AgPdAuF6 (silver palladium gold fluoride) (P42nm), electron transport | HSE06 + spin-orbit coupling | Seebeck coefficient (1e+18 cm⁻³ doping, 600 K) -696 uV/K | Seebeck coefficient (1e+19 cm⁻³ doping, 600 K) -498 uV/K | Seebeck coefficient (1e+20 cm⁻³ doping, 600 K) -304 uV/K | Seebeck coefficient (1e+21 cm⁻³ doping, 600 K) -130 uV/K